r2SCAN+SOC gives p-type carriers in LaCoC2 [Cc, #9] (remark: The undoped crystal's own electrons and holes change the coefficient by 10 μV/K or more up to 10²⁰ per cm³ at 300 K, up to 10²¹ at 600 K and up to 10²¹ at 900 K, and the second set's often at heavier doping and lower temperature too. Those values, of which some even have their sign reversed, hang on the gap, and on giving electrons and holes the same relaxation time. r2SCAN usually makes a gap too narrow. HSE06 gives these bands a gap of 0.31 eV) a thermoelectric power at 600 K and a carrier density of 1e+18 cm⁻³ of -27 μV K⁻¹, a thermoelectric power at 600 K and a carrier density of 1e+19 cm⁻³ of -24 μV K⁻¹, a thermoelectric power at 600 K and a carrier density of 1e+20 cm⁻³ of 3 μV K⁻¹ and a thermoelectric power at 600 K and a carrier density of 1e+21 cm⁻³ of 91 μV K⁻¹.

r2SCAN+SOC gives holes in Li2CaSiO4 [I-42m] a thermoelectric power at 600 K and a carrier density of 1e+18 cm⁻³ of 773 μV K⁻¹, a thermoelectric power at 600 K and a carrier density of 1e+19 cm⁻³ of 575 μV K⁻¹, a thermoelectric power at 600 K and a carrier density of 1e+20 cm⁻³ of 381 μV K⁻¹ and a thermoelectric power at 600 K and a carrier density of 1e+21 cm⁻³ of 210 μV K⁻¹.

r2SCAN+SOC predicts that conduction-band electrons in Al(OH)2Br·2H2O [C2/c, #15] has a thermoelectric power at 600 K and a carrier density of 1e+18 cm⁻³ of -478 μV K⁻¹, a thermoelectric power at 600 K and a carrier density of 1e+19 cm⁻³ of -283 μV K⁻¹ and a thermoelectric power at 600 K and a carrier density of 1e+20 cm⁻³ of -113 μV K⁻¹.

HSE06+SOC predicts that conduction-band electrons in barium metasilicate (BaSiO3) [C2/c, #15] has a thermoelectric power at 600 K and a carrier density of 1e+18 cm⁻³ of -486 μV K⁻¹, a thermoelectric power at 600 K and a carrier density of 1e+19 cm⁻³ of -290 μV K⁻¹ and a thermoelectric power at 600 K and a carrier density of 1e+20 cm⁻³ of -119 μV K⁻¹.

HSE06+SOC predicts that p-type carriers in PtN2S2 [C2/m, #12] has a thermoelectric power at 600 K and a carrier density of 1e+18 cm⁻³ of 852 μV K⁻¹, a thermoelectric power at 600 K and a carrier density of 1e+19 cm⁻³ of 653 μV K⁻¹, a thermoelectric power at 600 K and a carrier density of 1e+20 cm⁻³ of 455 μV K⁻¹ and a thermoelectric power at 600 K and a carrier density of 1e+21 cm⁻³ of 256 μV K⁻¹.

r2SCAN+SOC gives conduction-band electrons in SrVAsO6 [P-31c, #163] a thermoelectric power at 600 K and a carrier density of 1e+18 cm⁻³ of -673 μV K⁻¹, a thermoelectric power at 600 K and a carrier density of 1e+19 cm⁻³ of -474 μV K⁻¹, a thermoelectric power at 600 K and a carrier density of 1e+20 cm⁻³ of -277 μV K⁻¹ and a thermoelectric power at 600 K and a carrier density of 1e+21 cm⁻³ of -90 μV K⁻¹.

HSE06+SOC gives conduction-band electrons in K2Na4Be2O5 [P42/mnm, #136] a thermoelectric power at 600 K and a carrier density of 1e+18 cm⁻³ of -480 μV K⁻¹, a thermoelectric power at 600 K and a carrier density of 1e+19 cm⁻³ of -285 μV K⁻¹ and a thermoelectric power at 600 K and a carrier density of 1e+20 cm⁻³ of -115 μV K⁻¹.

HSE06+SOC gives conduction-band electrons in CaGaN [P4/nmm, #129] a thermoelectric power at 600 K and a carrier density of 1e+18 cm⁻³ of -8 μV K⁻¹, a thermoelectric power at 600 K and a carrier density of 1e+19 cm⁻³ of -8 μV K⁻¹, a thermoelectric power at 600 K and a carrier density of 1e+20 cm⁻³ of -8 μV K⁻¹ and a thermoelectric power at 600 K and a carrier density of 1e+21 cm⁻³ of -7 μV K⁻¹.

r2SCAN+SOC predicts that holes in delafossite CuScO2 [R-3m] has a thermoelectric power at 600 K and a carrier density of 1e+18 cm⁻³ of 854 μV K⁻¹, a thermoelectric power at 600 K and a carrier density of 1e+19 cm⁻³ of 655 μV K⁻¹, a thermoelectric power at 600 K and a carrier density of 1e+20 cm⁻³ of 457 μV K⁻¹ and a thermoelectric power at 600 K and a carrier density of 1e+21 cm⁻³ of 258 μV K⁻¹.

HSE06+SOC predicts that p-type carriers in CaYCuTe2Se [Cmcm, #63] has a thermoelectric power at 600 K and a carrier density of 1e+18 cm⁻³ of 482 μV K⁻¹, a thermoelectric power at 600 K and a carrier density of 1e+19 cm⁻³ of 292 μV K⁻¹, a thermoelectric power at 600 K and a carrier density of 1e+20 cm⁻³ of 149 μV K⁻¹ and a thermoelectric power at 600 K and a carrier density of 1e+21 cm⁻³ of 57 μV K⁻¹.

r2SCAN+SOC gives conduction-band electrons in dicesium uranyl tetrabromide (Cs2UO2Br4) [P21/c, #14] (remark: The undoped crystal's own electrons and holes change the coefficient by 10 μV/K or more up to 10¹⁸ per cm³ at 900 K, and the second set's often at heavier doping and lower temperature too. Those values hang on the gap, and on giving electrons and holes the same relaxation time. r2SCAN usually makes a gap too narrow. HSE06 gives these bands a gap of 3.11 eV; The electrons are so heavy that they may hop rather than move in bands, which the calculation assumes) a thermoelectric power at 600 K and a carrier density of 1e+18 cm⁻³ of -787 μV K⁻¹, a thermoelectric power at 600 K and a carrier density of 1e+19 cm⁻³ of -588 μV K⁻¹, a thermoelectric power at 600 K and a carrier density of 1e+20 cm⁻³ of -389 μV K⁻¹ and a thermoelectric power at 600 K and a carrier density of 1e+21 cm⁻³ of -186 μV K⁻¹.

r2SCAN+SOC predicts that p-type carriers in h-BN-type magnesium monoxide has a thermoelectric power at 600 K and a carrier density of 1e+18 cm⁻³ of 625 μV K⁻¹, a thermoelectric power at 600 K and a carrier density of 1e+19 cm⁻³ of 428 μV K⁻¹, a thermoelectric power at 600 K and a carrier density of 1e+20 cm⁻³ of 239 μV K⁻¹ and a thermoelectric power at 600 K and a carrier density of 1e+21 cm⁻³ of 115 μV K⁻¹.

r2SCAN+SOC gives electrons in CsTa(PO4)2 [C2/m] a thermoelectric power at 600 K and a carrier density of 1e+18 cm⁻³ of -673 μV K⁻¹, a thermoelectric power at 600 K and a carrier density of 1e+19 cm⁻³ of -475 μV K⁻¹, a thermoelectric power at 600 K and a carrier density of 1e+20 cm⁻³ of -280 μV K⁻¹ and a thermoelectric power at 600 K and a carrier density of 1e+21 cm⁻³ of -115 μV K⁻¹.

r2SCAN+SOC predicts that p-type carriers in Li4(OH)3Cl [P21/m, #11] (remark: The holes are so heavy that they may hop rather than move in bands, which the calculation assumes) has a thermoelectric power at 600 K and a carrier density of 1e+18 cm⁻³ of 839 μV K⁻¹, a thermoelectric power at 600 K and a carrier density of 1e+19 cm⁻³ of 640 μV K⁻¹, a thermoelectric power at 600 K and a carrier density of 1e+20 cm⁻³ of 442 μV K⁻¹ and a thermoelectric power at 600 K and a carrier density of 1e+21 cm⁻³ of 247 μV K⁻¹.

r2SCAN+SOC predicts that p-type carriers in ordered In0.125Ga0.875As [F-43m, #216] (remark: The undoped crystal's own electrons and holes change the coefficient by 10 μV/K or more up to 10¹⁸ per cm³ at 900 K, and the second set's often at heavier doping and lower temperature too. Those values hang on the gap, and on giving electrons and holes the same relaxation time. r2SCAN usually makes a gap too narrow. HSE06 gives these bands a gap of 1.00 eV) has a thermoelectric power at 600 K and a carrier density of 1e+18 cm⁻³ of 549 μV K⁻¹, a thermoelectric power at 600 K and a carrier density of 1e+19 cm⁻³ of 360 μV K⁻¹, a thermoelectric power at 600 K and a carrier density of 1e+20 cm⁻³ of 184 μV K⁻¹ and a thermoelectric power at 600 K and a carrier density of 1e+21 cm⁻³ of 75 μV K⁻¹.

r2SCAN+SOC gives holes in YAg2ScO4 [P-3m1] a thermoelectric power at 600 K and a carrier density of 1e+18 cm⁻³ of 830 μV K⁻¹, a thermoelectric power at 600 K and a carrier density of 1e+19 cm⁻³ of 631 μV K⁻¹, a thermoelectric power at 600 K and a carrier density of 1e+20 cm⁻³ of 433 μV K⁻¹ and a thermoelectric power at 600 K and a carrier density of 1e+21 cm⁻³ of 238 μV K⁻¹.

HSE06+SOC predicts that p-type carriers in cubic perovskite cesium strontium trifluoride has a thermoelectric power at 600 K and a carrier density of 1e+18 cm⁻³ of 899 μV K⁻¹, a thermoelectric power at 600 K and a carrier density of 1e+19 cm⁻³ of 701 μV K⁻¹, a thermoelectric power at 600 K and a carrier density of 1e+20 cm⁻³ of 503 μV K⁻¹ and a thermoelectric power at 600 K and a carrier density of 1e+21 cm⁻³ of 304 μV K⁻¹.

HSE06+SOC gives p-type carriers in ordered GeTe0.5Se0.5 [Pm, #6] a thermoelectric power at 600 K and a carrier density of 1e+18 cm⁻³ of 88 μV K⁻¹, a thermoelectric power at 600 K and a carrier density of 1e+19 cm⁻³ of 207 μV K⁻¹ and a thermoelectric power at 600 K and a carrier density of 1e+20 cm⁻³ of 160 μV K⁻¹.

r2SCAN+SOC gives p-type carriers in LiCa2C3H [P4/mbm, #127] a thermoelectric power at 600 K and a carrier density of 1e+18 cm⁻³ of 490 μV K⁻¹, a thermoelectric power at 600 K and a carrier density of 1e+19 cm⁻³ of 295 μV K⁻¹, a thermoelectric power at 600 K and a carrier density of 1e+20 cm⁻³ of 127 μV K⁻¹ and a thermoelectric power at 600 K and a carrier density of 1e+21 cm⁻³ of 70 μV K⁻¹.

r2SCAN+SOC gives holes in TaSbO4 [Pnna] a thermoelectric power at 600 K and a carrier density of 1e+18 cm⁻³ of 765 μV K⁻¹, a thermoelectric power at 600 K and a carrier density of 1e+19 cm⁻³ of 566 μV K⁻¹, a thermoelectric power at 600 K and a carrier density of 1e+20 cm⁻³ of 368 μV K⁻¹ and a thermoelectric power at 600 K and a carrier density of 1e+21 cm⁻³ of 172 μV K⁻¹.

r2SCAN+SOC predicts that p-type carriers in MgInGaSe4 [I-4, #82] has a thermoelectric power at 600 K and a carrier density of 1e+18 cm⁻³ of 715 μV K⁻¹, a thermoelectric power at 600 K and a carrier density of 1e+19 cm⁻³ of 517 μV K⁻¹, a thermoelectric power at 600 K and a carrier density of 1e+20 cm⁻³ of 322 μV K⁻¹ and a thermoelectric power at 600 K and a carrier density of 1e+21 cm⁻³ of 148 μV K⁻¹.

r2SCAN+SOC gives p-type carriers in Ba2SrAl2As4 [C2/m, #12] (remark: The undoped crystal's own electrons and holes change the coefficient by 10 μV/K or more up to 10¹⁸ per cm³ at 600 K and up to 10¹⁹ at 900 K, and the second set's often at heavier doping and lower temperature too. Those values, of which some even have their sign reversed, hang on the gap, and on giving electrons and holes the same relaxation time. r2SCAN usually makes a gap too narrow. HSE06 gives these bands a gap of 0.76 eV) a thermoelectric power at 600 K and a carrier density of 1e+18 cm⁻³ of 402 μV K⁻¹, a thermoelectric power at 600 K and a carrier density of 1e+19 cm⁻³ of 422 μV K⁻¹, a thermoelectric power at 600 K and a carrier density of 1e+20 cm⁻³ of 234 μV K⁻¹ and a thermoelectric power at 600 K and a carrier density of 1e+21 cm⁻³ of 76 μV K⁻¹.

HSE06+SOC gives conduction-band electrons in InSbSe4 [P2/m, #10] a thermoelectric power at 600 K and a carrier density of 1e+18 cm⁻³ of -31 μV K⁻¹, a thermoelectric power at 600 K and a carrier density of 1e+19 cm⁻³ of -75 μV K⁻¹ and a thermoelectric power at 600 K and a carrier density of 1e+20 cm⁻³ of -130 μV K⁻¹.

HSE06+SOC gives p-type carriers in BaAl2GeS6 [P1, #1] a thermoelectric power at 600 K and a carrier density of 1e+18 cm⁻³ of 747 μV K⁻¹, a thermoelectric power at 600 K and a carrier density of 1e+19 cm⁻³ of 549 μV K⁻¹, a thermoelectric power at 600 K and a carrier density of 1e+20 cm⁻³ of 352 μV K⁻¹ and a thermoelectric power at 600 K and a carrier density of 1e+21 cm⁻³ of 164 μV K⁻¹.